First-principles data

formula  case  functional  remark  stable charge state at the VBM of amorphous Si3N4 [e]  most stable charge state when E_F lies at the CBM of a-Si3N4 [e]
N dangling bond (backed by two Si) with added H near the interface of SiO2 on Si3N4  z = 6.6 Å into amorphous Si3N4, with z = 0 at interface 2  HSE06  one site in one model; shallow levels aren't counted; a lower structure may be missing  1  0.00